Computed values

With r2SCAN with HSE06 band edges, we obtain for F replacing As in ordered In0.25Al0.75As (space group P-43m, #215) (an ordered alloy, in the growth that favours it most, with chemical potentials relative to the elements of -5.01 eV for F and -0.78 eV for As) (remark: not checked against measurements) a formation energy with Fermi level at valence band top (charge +2) of 1.43 eV, a formation energy with Fermi level at valence band top (charge +1) of 2.22 eV, a formation energy with Fermi level at valence band top (charge 0) of 2.64 eV, a formation energy with Fermi level at valence band top (charge -1) of 4.63 eV, a formation energy with Fermi level at valence band top (charge -2) of 6.63 eV and a formation energy with Fermi level in mid gap of 2.64 eV.
With r2SCAN with HSE06 band edges, we obtain for vanadium replacing In in ordered In0.25Al0.75P (space group P-43m, #215) (an ordered alloy, in the growth that favours it most, with chemical potentials relative to the elements of -1.09 eV for V and 0 eV for In) (remark: not checked against measurements) a formation energy with Fermi level at valence band top (charge +2) of 1.22 eV, a formation energy with Fermi level at valence band top (charge +1) of 1.15 eV, a formation energy with Fermi level at valence band top (charge 0) of 1.48 eV, a formation energy with Fermi level at valence band top (charge -1) of 3.54 eV, a formation energy with Fermi level at valence band top (charge -2) of 6.47 eV and a formation energy with Fermi level in mid gap of 1.48 eV.
With r2SCAN with HSE06 band edges, we obtain for Ru replacing Y in cubic Y2O3 (on the 8a site with 6 O neighbours at a mean 2.28 Å, in the growth that favours it most, with chemical potentials relative to the elements of 0 eV for Ru and -6.74 eV for Y) (remark: an unsure finite-size correction; not checked against measurements) a formation energy with Fermi level at valence band top (charge +4) of -3.79 eV and a formation energy with Fermi level at valence band top (charge -4) of 21.32 eV.
Calculations on Ir on Zn's site in ZnInGaO4 (space group R3m) (with the pure elements as reservoirs) with HSE (remark: a hybrid suits this metal reservoir poorly; not checked against measurements) yield a formation energy with Fermi level at valence band top (charge +2) of -0.02 eV.
With r2SCAN with HSE06 band edges, we obtain for Pd replacing Al in zinc-blende AlP (space group F-43m, #216) (in the growth that favours it most, with chemical potentials relative to the elements of -0.74 eV for Pd and -1.12 eV for Al) (remark: not checked against measurements) a formation energy with Fermi level at valence band top (charge +1) of 1.88 eV, a formation energy with Fermi level at valence band top (charge 0) of 2.56 eV, a formation energy with Fermi level at valence band top (charge -1) of 3.79 eV, a formation energy with Fermi level at valence band top (charge -2) of 5.89 eV and a formation energy with Fermi level in mid gap of 2.56 eV.
With r2SCAN with HSE06 band edges, we obtain for Ag replacing Ce in fluorite CeO2 (in the growth that favours it most, with chemical potentials relative to the elements of 0 eV for Ag and -8.97 eV for Ce) (remark: not checked against measurements) a formation energy with Fermi level at valence band top (charge +4) of 0.30 eV, a formation energy with Fermi level at valence band top (charge +3) of 1.77 eV, a formation energy with Fermi level at valence band top (charge +2) of 2.60 eV, a formation energy with Fermi level at valence band top (charge +1) of 3.60 eV, a formation energy with Fermi level at valence band top (charge 0) of 4.85 eV and a formation energy with Fermi level at valence band top (charge -1) of 5.69 eV.
Calculations on interstitial H in MgZn7Se8 (space group F-43m) (an ordered alloy, in the growth that favours it most, with chemical potentials relative to the elements of -0.71 eV for H) with r2SCAN with HSE06 band edges (remark: a lower state may be missing; not checked against measurements) yield a formation energy with Fermi level at valence band top (charge +1) of 0.70 eV, a formation energy with Fermi level at valence band top (charge -1) of 3.99 eV and a formation energy with Fermi level in mid gap of 1.94 eV.
With r2SCAN with HSE06 band edges, we obtain for Pd at an interstitial site in cuprite (Cu2O) (in the growth that favours it most, with chemical potentials relative to the elements of -0.4 eV for Pd) (remark: a lower state may be missing; not checked against measurements) a formation energy with Fermi level at valence band top (charge 0) of 2.61 eV and a formation energy with Fermi level at valence band top (charge -1) of 3.91 eV.
With HSE, we obtain for interstitial Cu in rhombohedral Sb2Te3 (space group R-3m) (with the pure elements as reservoirs) (remark: an unsure finite-size correction; a lower state may be missing; not checked against measurements) a formation energy with Fermi level at valence band top (charge +1) of 0.19 eV.
Calculations on Be replacing Ga in ordered Ga0.75Al0.25P (space group P-43m, #215) (an ordered alloy, in the growth that favours it most, with chemical potentials relative to the elements of -0.23 eV for Be and -0.56 eV for Ga) with r2SCAN with HSE06 band edges (remark: not checked against measurements) yield a formation energy with Fermi level at valence band top (charge -1) of 1.13 eV and a formation energy with Fermi level in mid gap of -0.02 eV.
With r2SCAN+rVV10 with HSE06 band edges, we obtain for Si on Se's site in orthorhombic Sb2Se3 (space group Pnma) (on the 4c site with 3 Sb neighbours at a mean 2.87 Å, in the growth that favours it most, with chemical potentials relative to the elements of -0.54 eV for Si and -0.48 eV for Se) (remark: not checked against measurements) a formation energy with Fermi level at valence band top (charge +4) of -0.33 eV, a formation energy with Fermi level at valence band top (charge +3) of 0.52 eV, a formation energy with Fermi level at valence band top (charge +2) of 0.66 eV, a formation energy with Fermi level at valence band top (charge +1) of 1.70 eV, a formation energy with Fermi level at valence band top (charge 0) of 2.03 eV and a formation energy with Fermi level at valence band top (charge -1) of 3.28 eV.
With r2SCAN+rVV10 with HSE06 band edges, we obtain for Au at an interstitial site in hexagonal MoTe2 (in the growth that favours it most, with chemical potentials relative to the elements of 0 eV for Au) (remark: a lower state may be missing; not checked against measurements) a formation energy with Fermi level at valence band top (charge +1) of 1.07 eV, a formation energy with Fermi level at valence band top (charge 0) of 2.06 eV, a formation energy with Fermi level at valence band top (charge -1) of 3.05 eV and a formation energy with Fermi level in mid gap of 1.67 eV.